First-principles data

r²SCAN predicts that an O atom (bonded to 3 Ga; 2.50 Å from the defect) at an O vacancy with one H 2.0 Å away (charge -1; as H on metal; the missing O was bonded to 3 Ga; the metals nearest to the vacant site are Ga at 1.2 Å, Ga at 1.5 Å, Ga at 2.9 Å, Ga at 3.3 Å and Ga at 3.5 Å) in amorphous ternary oxide containing gallium and zinc in a mole ratio of 5 to 1 (remark: not checked against measurements; a learned potential made the glass; metals trap two of the electrons; includes a lasting rearrangement of the glass; without the cell's charged background, about 0.2 eV higher per unit of positive charge; with the core hole its sign may differ) has an initial-state chemical shift of the O 1s binding energy from its mean in the defect-free film of 0.08 eV and an initial-state ΔBE(O 1s) vs. the same atom without the defect of -0.28 eV.
r2SCAN ΔSCF on r2SCAN+rVV10 geometries gives a surface Al atom (bonded to 3 N, and to Ru of the adsorbate; 0.3 Å above the adsorbate-free surface's top heavy atom) beside intact adsorbed Ru(EtCp)2 on pristine AlN (10-10) facet (surface coverage 0.59 nm⁻²) (remark: its lab check passed, but had no case like this; partly dissociated, with a bond stretched by over 18%) a ΔEB(Al 2p3/2) relative to the substrate line of 0.17 eV, an initial-state contribution to the substrate-referenced aluminum 2p3/2 binding-energy shift of 0.57 eV and a final-state (screening) contribution to the Al 2p3/2 binding energy shift from the substrate line of -0.40 eV.
r2SCAN+rVV10//rev-vdW-DF2 gives the reaction Ir(hfac)(CO)2* → Ir(CF3C(O)CC(CF3)O)(CO)2* + H* on Ir(111) precovered with 4.3 C2H5 per nm² (1.61 nm² cell, hfac: hexafluoroacetylacetonate) (remark: the same calculation in rev-vdW-DF2 missed its lab check on clean surfaces' barriers; the barrier may be too high, as the path starts above the reactants' lowest state; any barrier to entering the layer is left out) an Ea,app (from the gas-phase reactant) of -1.03 eV.
HSE06 predicts that a Ga atom (bonded to 4 N at 1.92 to 2.10 Å; 4.6 Å from the defect's centre; 1.5 Å into the GaN from the interface at the Ga face (0001) of GaN) at a Ga vacancy (charge -3; 6.1 Å into the GaN from the interface at the Ga face (0001) of GaN) in a stack of Al2O3 on GaN(0001) (remark: one small model of the interface; the glass has partly ordered) has a q_IAO(Ga) in the ground state of 0.91 e.
HSE06 ΔSCF on r2SCAN geometries gives a hydroxyl's O at an O vacancy holding two H (charge +2) in amorphous ternary oxide containing gallium and zinc in a mole ratio of 1 to 5 (remark: a learned potential made the glass; without the cell's charged background, about 0.2 eV higher per unit of positive charge; some sites include a lasting rearrangement of the glass) an O 1s BE shift vs. the defect-free film's O mean (average of 7 sites) of 1.69 eV, a lowest of 7 site-resolved oxygen 1s binding-energy shifts, with the oxygen mean in the defect-free film taken as zero of 1.12 eV and an O 1s binding energy minus its mean over O atoms in the defect-free film, highest of 7 sites of 2.19 eV.
r2SCAN with a full core hole predicts that an O atom (neighbours Ga at 1.96 Å (which has 4 O), In at 2.22 Å (5 O), In at 2.27 Å (5 O), In at 2.30 Å (6 O); 2.42 Å from the defect) at an O vacancy (charge +2; the missing O was bonded to 4 In; nearest metals In at 2.2 Å, In at 2.4 Å, In at 2.6 Å, Ga at 2.7 Å and In at 2.8 Å) in amorphous multicomponent oxide with In, Ga and Zn cations in a mole ratio of 2:3:1 (1 eV broadening applied, energy calibrant: measured ZnO peak) (remark: such values missed their lab check; a learned potential made the glass) has an O K-edge onset energy (σ = 0.25 Mb) of 531.98 eV, an O K-edge absorption centroid position in the 528–548 eV window of 538.33 eV, an oxygen K-edge absorption peak energy (1st of 4 peaks) of 533.4 eV, an energy position of oxygen K-edge XANES peak 2 of 4 of 537.6 eV, an O K-edge absorption peak energy (3rd of 4 peaks) of 543.7 eV and an E_peak (O K-edge XAS, peak 4 of 4) of 547.1 eV.
HSE06 ΔSCF on r2SCAN+rVV10 geometries gives an O atom (bonded to C and Ti; one of 2 alike) of intact adsorbed Ti(OiPr)4 on OH-terminated m-HfO₂(-111) (terminal OH: 2.3 nm⁻², bridging OH: 2.3 nm⁻²) (surface coverage 0.57 nm⁻²) (remark: its lab check passed, but had no case like this) an O 1s binding energy (referenced to the vacuum level of the adsorbate-free surface, calibrated to one measured line) of 535.98 eV and a ΔEB(O 1s) relative to the substrate line of 0.79 eV.
r2SCAN on HSE06 geometries gives Mg on Si's site next to interstitial Na in alpha-quartz SiO2 in P3221 (charge 0, spin 1/2, about C1 symmetry, nucleus: Si with 4 O at 1.60 to 1.64 Å, 1.64 Å from the atom with the most spin) a spin density integrated over the atom's Voronoi cell of -0.001 electrons.
r2SCAN+rVV10//rev-vdW-DF2 gives Si₃H₈ on Si-terminated tetragonal WSi₂(112) in the presence of preadsorbed chlorine (8.0 × 10¹⁴ atoms/cm²) (1.24 nm² of surface per periodic cell) (remark: the same calculation in rev-vdW-DF2 missed its lab check on clean surfaces; the surface itself rearranges; the layer rearranges into a lower form than its reference; the layer has a lower arrangement that the search missed; may include a further rebuilding of the surface) an Ead (negative = bound) of -0.48 eV and a change in adsorption energy relative to the clean surface (positive = weaker binding) of 0.04 eV.
PBEsol predicts that a pair made of substitutional C on the S site and substitutional Re on the Mo site (C(S)–Re(Mo)) in 2H-MoS₂ (2H polytype, at the measured lattice, charge +1, Cs symmetry, local vibrational mode: the 2nd highest of 3, mainly a stretch of Re-C) has a ν_harm of 622 cm^-1.
LAK on r2SCAN geometries predicts that a Ga atom (bonded to 4 O; 3.52 Å from the defect) at an O vacancy with one H 2.5 Å away (charge -1; as H on metal; the missing O was bonded to 1 Ga and 2 Zn; the metals nearest to the vacant site are Ga at 1.6 Å, Zn at 1.7 Å, Zn at 2.2 Å, Ga at 2.9 Å and Ga at 3.3 Å) in amorphous ternary oxide containing gallium and zinc in a mole ratio of 1 to 1 (remark: such values missed their lab check; a learned potential made the glass; metals trap two of the electrons) has a ⁷¹Ga quadrupolar coupling constant C_Q of 13.8 MHz.
transition-state theory with Eckart tunneling on ωB97M-V//ωB97X-D3(BJ) predicts that the gas-phase ligand exchange TaHI4 + SiH4 → TaH2I3 + SiH3I (remark: not checked against measurements) has a common logarithm of the high-pressure limiting rate coefficient in cm³ molecule⁻¹ s⁻¹ at 100 °C of -25.0, a common logarithm of the high-pressure limiting rate coefficient in cm³ molecule⁻¹ s⁻¹ at 200 °C of -22.6, a common logarithm of the high-pressure limiting rate coefficient in cm³ molecule⁻¹ s⁻¹ at 300 °C of -20.9 and a common logarithm of the high-pressure limiting rate coefficient in cm³ molecule⁻¹ s⁻¹ at 400 °C of -19.8.
HSE06 predicts that a Ga dangling bond (backed by two As and one O) with added O near the interface of Al2O3 on cation-terminated In0.5Ga0.5As(001) (d = 0.4 Å into In₀.₅Ga₀.₅As, measured from interface 1 (Al₂O₃ on the upper, cation-terminated (001) face of In₀.₅Ga₀.₅As)) (remark: one site in one model; the passivant also bonds to other atoms) has an integrated spin density in charge state +1 of 0.00 μB, a shortest bond distance from the O atom, to a neighbouring As, charge state +1 of 1.777 Å and an intrinsic atomic orbital (IAO) partial charge of O in charge state +1 of -0.79 e.
B3LYP-D4/C-PCM with no outer waters gives [Zr(C₂H₃O₂)₂(OH)₃]− in water (distorted pentagonal bipyramidal, singlet, ligand bound by 4 carboxyl O; ligand, in any protonation state: acetate) a maximum harmonic frequency ω_max of 3841 cm^-1.
LAK on r2SCAN geometries predicts that an O atom (bonded to 1 In, 1 Ga and 2 Zn; 2.81 Å from the defect) at an O vacancy with one H 3.1 Å away (charge -1; as H on metal; the missing O was bonded to 1 Ga and 2 Zn; the metals nearest to the vacant site are Zn at 1.6 Å, Ga at 1.6 Å, Zn at 2.2 Å, Zn at 2.6 Å and In at 3.3 Å) in amorphous multicomponent oxide with In, Ga and Zn cations in a mole ratio of 2:1:1 (remark: such values missed their lab check; a learned potential made the glass; the structure isn't a minimum in HSE06; it may ionize in a larger cell; metals trap two of the electrons, and in HSE06 such forms are almost never as stable as charge +1) has a C_Q(¹⁷O) of 3.68 MHz.
r2SCAN+rVV10 predicts that the band of the bend of OH bonded to Ga and In (mixed with the bend of NH bonded to C and Si; the lower in wavenumber of 2 such; one mode per cell) at the reacting site before the step O-SiH2(NHtBu)* + H2O → O-SiH2(OH)* + tBuNH2 (earlier: SiH2(NHtBu)2 binds at O-H and loses NHtBu as tBuNH2) on a-InGaZnO₄ (6.9 OH/nm²) (cell covering 1.2 square nanometres) (remark: such values missed their lab check in r2SCAN+rVV10; one small patch, and a learned potential made the glass) has a ν̃_harm of 678 cm^-1.